{"formula": "O vacancy decorated with 2 H atoms near the amorphous Al2O3/amorphous InGaZn4O7 interface", "case": "depth in a-InGaZn4O7 = 0.2 Å, relative to interface 2", "xc": "HISS", "remark": "one site in one model; a metastable level in HSE06; includes a wider rearrangement of the stack; the same calculation in HSE06 missed its lab check", "thermodynamic transition level ε(+1/0) relative to the valence band maximum of amorphous InGaZn4O7 [eV]": 2.55}
{"formula": "oxygen vacancy with incorporated sulfur near the interface between amorphous HfO2 and the amorphous InGaZn4O7 beneath it", "case": "depth in a-InGaZn4O7 = 0.6 Å, relative to interface 1", "xc": "TASK", "remark": "one site in one model; the glass itself may hold the carrier; includes a wider rearrangement of the stack; the same calculation in HSE06 missed its lab check", "thermodynamic transition level ε(+4/0) relative to the valence band maximum of amorphous InGaZn4O7 [eV]": 0.96, "thermodynamic transition level ε(+2/0) relative to the valence band maximum of amorphous InGaZn4O7 [eV]": 0.91}